Simulation summary

Zn on In's site next to interstitial H in bixbyite In2O3 (Ia-3) (charge 0, on the In site with 6 O at 2.13 to 2.23 Å) was studied in DFT-r2SCAN (remark: such values missed their lab check), where its initial-state chemical shift of the oxygen 1s binding energy for one atom 1.5 Å from the centre of the defect, referenced to the perfect lattice equals 0.70 eV, its initial-state chemical shift of the oxygen 1s binding energy for one atom 1.6 Å from the centre of the defect, referenced to the perfect lattice equals -0.08 eV, its oxygen 1s initial-state chemical shift in binding energy, referenced to the perfect lattice and averaged over the 2 atoms in the lower-valued of 2 distinct sets lying 2.6 Å from the centre of the defect equals -0.26 eV, its initial-state O 1s core-level binding energy shift relative to the pristine crystal for an atom 2.6 Å from the defect center (higher value of 2 inequivalent site types at that distance) equals -0.01 eV, its initial-state chemical shift of the oxygen 1s binding energy for one atom 2.8 Å from the centre of the defect, referenced to the perfect lattice equals -0.15 eV and its initial-state chemical shift of the O 1s binding energy with respect to the defect-free host, averaged over 2 atoms located 3.6 Å from the center of the defect equals 0.03 eV.

Within DFT-r2SCAN, P on the O site in monoclinic Ga₂O₃ (defect charge +1, O site with CN = 3, host d(O–Ga) = 1.84–1.94 Å) (remark: such values missed their lab check) is found to have an initial-state chemical shift of the oxygen 1s binding energy for one atom 3.4 Å from the centre of the defect, referenced to the perfect lattice of 0.61 eV, an initial-state chemical shift of the oxygen 1s binding energy for one atom 3.9 Å from the centre of the defect, referenced to the perfect lattice of 0.56 eV and an initial-state chemical shift of the oxygen 1s binding energy for one atom 4.6 Å from the centre of the defect, referenced to the perfect lattice of 0.52 eV.

Si on the Al site in α-Al₂O₃ (R3̄c) (charge state +1) was studied in DFT-r2SCAN (remark: such values missed their lab check), where its initial-state chemical shift of the O 1s binding energy with respect to the defect-free host, averaged over 3 atoms located 1.8 Å from the center of the defect equals 0.95 eV, its initial-state chemical shift of the O 1s binding energy with respect to the defect-free host, averaged over 3 atoms located 1.9 Å from the center of the defect equals 0.94 eV and its initial-state chemical shift of the O 1s binding energy with respect to the defect-free host, averaged over 3 atoms located 3.2 Å from the center of the defect equals 0.40 eV.

A Si–vacancy defect pair (Si_Ga–Va_Ga) in ZnGaInO₄ (P2/m) (net charge -2, row-wise ordering of Ga and Zn atoms) was studied in DFT-r2SCAN (remark: such values missed their lab check), where its initial-state chemical shift of the oxygen 1s binding energy for one atom 3.2 Å from the centre of the defect, referenced to the perfect lattice equals -1.25 eV, its initial-state chemical shift of the oxygen 1s binding energy for one atom 3.3 Å from the centre of the defect, referenced to the perfect lattice equals -0.08 eV and its initial-state chemical shift of the oxygen 1s binding energy for one atom 3.7 Å from the centre of the defect, referenced to the perfect lattice equals -1.88 eV.

A vacancy–vacancy defect pair (Va_O–Va_Zr) in m-ZrO₂ (defect charge -2, O site with CN = 3, host d(O–Zr) = 2.05–2.16 Å) was studied in DFT-r2SCAN (remark: such values missed their lab check), where its initial-state O 1s core-level binding energy shift relative to the pristine crystal for an atom 3.1 Å from the defect center (higher value of 2 inequivalent site types at that distance) equals 0.15 eV, its initial-state chemical shift of the oxygen 1s binding energy for one atom 3.2 Å from the centre of the defect, referenced to the perfect lattice equals -0.08 eV, its initial-state O 1s core-level binding-energy shift relative to the perfect crystal (single atom 3.3 Å from the defect center, lower value of the 2 inequivalent sites at that distance) equals -1.06 eV, its initial-state O 1s core-level binding energy shift relative to the pristine crystal for an atom 3.3 Å from the defect center (higher value of 2 inequivalent site types at that distance) equals -0.24 eV, its initial-state chemical shift of the oxygen 1s binding energy for one atom 3.4 Å from the centre of the defect, referenced to the perfect lattice equals -1.04 eV and its initial-state chemical shift of the oxygen 1s binding energy for one atom 4.1 Å from the centre of the defect, referenced to the perfect lattice equals -0.21 eV.

Within DFT-r2SCAN, a vacant O site in zircon-type ZrSiO₄ (charge state 0) (remark: such values missed their lab check) is found to have an initial-state O 1s core-level binding-energy shift relative to the perfect crystal (single atom 2.4 Å from the defect center, lower value of the 2 inequivalent sites at that distance) of -0.11 eV, an initial-state O 1s core-level binding energy shift relative to the pristine crystal for an atom 2.4 Å from the defect center (higher value of 2 inequivalent site types at that distance) of 0.29 eV, an initial-state chemical shift of the O 1s binding energy with respect to the defect-free host, averaged over 2 atoms located 2.7 Å from the center of the defect of -0.20 eV, an oxygen 1s initial-state chemical shift in binding energy, referenced to the perfect lattice and averaged over the 2 atoms in the lower-valued of 2 distinct sets lying 2.8 Å from the centre of the defect of 0.04 eV, an oxygen 1s initial-state chemical shift in binding energy, referenced to the perfect lattice and averaged over the 2 atoms in the higher-valued of 2 distinct sets lying 2.8 Å from the centre of the defect of 0.12 eV and an initial-state chemical shift of the O 1s binding energy with respect to the defect-free host, averaged over 2 atoms located 3.1 Å from the center of the defect of 0.06 eV.

Ti on the Zn site in wurtzite ZnO (charge state +2) was studied in DFT-r2SCAN (remark: such values missed their lab check), where its initial-state chemical shift of the O 1s binding energy with respect to the defect-free host, averaged over 4 atoms located 1.8 Å from the center of the defect equals 1.75 eV and its initial-state chemical shift of the oxygen 1s binding energy for one atom 3.2 Å from the centre of the defect, referenced to the perfect lattice equals 0.92 eV.

An O–O defect pair (Oᵢ–Oᵢ) in cubic Y₂O₃ (Ia3̄) (charge state -2) was studied in DFT-r2SCAN (remark: such values missed their lab check), where its initial-state chemical shift of the oxygen 1s binding energy for one atom 1.7 Å from the centre of the defect, referenced to the perfect lattice equals 1.72 eV, its initial-state chemical shift of the oxygen 1s binding energy for one atom 1.9 Å from the centre of the defect, referenced to the perfect lattice equals -0.83 eV, its initial-state chemical shift of the oxygen 1s binding energy for one atom 2.5 Å from the centre of the defect, referenced to the perfect lattice equals -0.74 eV, its initial-state O 1s core-level binding-energy shift relative to the perfect crystal (single atom 2.8 Å from the defect center, lower value of the 2 inequivalent sites at that distance) equals -1.42 eV, its initial-state O 1s core-level binding energy shift relative to the pristine crystal for an atom 2.8 Å from the defect center (higher value of 2 inequivalent site types at that distance) equals 1.91 eV and its initial-state chemical shift of the oxygen 1s binding energy for one atom 3.0 Å from the centre of the defect, referenced to the perfect lattice equals -0.78 eV.